Computed values

- bilayer of MoSiGeN4 (N-Ge-N-Mo-N-Si-N from the bottom) on WSi2N4 midway between AbBcBbA BaAcAaB and AbBcBbA CbBaBbC stacking, stacking listed bottom to top, anions in uppercase, layers strained to a common in-plane lattice constant: LDA (remark: not checked against measurements) E_rel (reference: AbBcBbA BaAcAaB stacking) 32.15 meV per unit cell, interlayer distance between facing atomic planes 3.043 angstrom, electrostatic potential of the top vacuum region relative to the bottom one 563.9 mV